Calculated properties

We ran r²SCAN+rVV10 on the etch step (*O)2SiF2 + H(g) → (*O)SiHF2 + *O• (H• breaking the Si-O back bond, from the Si side; once the site has reacted with 1 HF) on α-cristobalite SiO2(101) with 4.9 single silanols per nm² (1.63 nm² cell) (remark: not checked against measurements) and found that its E_ads before reaction (negative = bound) is -0.08 eV and its ΔE from the separated reactants to the product is 1.73 eV.

When the reaction Si-H* + GaEt3 → Si-GaEt2* + C2H6 (ligand exchange on a hydrogen-ended surface) on Si(100)-(2×1), with one H on each dimer atom (1.18 nm² cell) is calculated with r²SCAN+rVV10 (remark: not checked against measurements), the adsorption energy E_ads of the reactant (negative = exothermic) is -0.65 eV, the ΔE_rxn (separated reactants → separated products) is -1.08 eV, the ΔE (separated reactants → adsorbed products, before desorption) is -1.34 eV and the volatile by-product desorption energy is 0.26 eV.